Calculated properties

DFT (r2SCAN) run on ScCo₄Ge₆ in I4̄2m finished: real dielectric function ε1(633 nm) = 17, ε2 at 633 nm = 19
DFT (r2SCAN) run on CaYPd₅P₂ in P4/mmm finished: real dielectric function ε1(633 nm) = -5.2, ε2 at 633 nm = 23
DFT (r2SCAN) run on Ca3MgGa3 in Cmcm finished: real dielectric function ε1(633 nm) = -11, ε2 at 633 nm = 15
DFT (r2SCAN) run on Ta₂MoPt in P4/mmm finished: real dielectric function ε1(633 nm) = 12, ε2 at 633 nm = 48
DFT (r2SCAN) run on WFe₂Ni in I4̄m2 finished: real dielectric function ε1(633 nm) = 11, ε2 at 633 nm = 30
DFT (r2SCAN) run on YPd₂Ge₂ in I4/mmm finished: real dielectric function ε1(633 nm) = -4.0, ε2 at 633 nm = 10
DFT (r2SCAN) run on MoSi in Cmcm finished: real dielectric function ε1(633 nm) = 12, ε2 at 633 nm = 19
r2SCAN+rVV10 run on Ba2InGaN in P21/m finished: real dielectric function ε1(633 nm) = 4.2, ε2 at 633 nm = 6.6
r2SCAN+rVV10 run on Ba₃La₃YTe₈ in R3̄m finished: real dielectric function ε1(633 nm) = 5.3, ε2 at 633 nm = 0.72
DFT (r2SCAN) run on Ca5Ag2Au in I4/mcm finished: real dielectric function ε1(633 nm) = -11, ε2 at 633 nm = 8.1
DFT (r2SCAN) run on HfAgAu₄ in C2/m finished: real dielectric function ε1(633 nm) = 4.7, ε2 at 633 nm = 13
DFT (r2SCAN) run on La₂AuZn₃Ge₄ in P4̄m2 finished: real dielectric function ε1(633 nm) = -1.2, ε2 at 633 nm = 26
DFT (r2SCAN) run on Ta₂GeC in R3m finished: real dielectric function ε1(633 nm) = -0.64, ε2 at 633 nm = 22
DFT (r2SCAN) run on SrRuAsF in P4/nmm finished: real dielectric function ε1(633 nm) = 15, ε2 at 633 nm = 13
DFT (r2SCAN) run on LaZnGa₃ in I4mm finished: real dielectric function ε1(633 nm) = -2.8, ε2 at 633 nm = 31
DFT (r2SCAN) run on MgPdAuGa in Pmmm finished: real dielectric function ε1(633 nm) = -13, ε2 at 633 nm = 12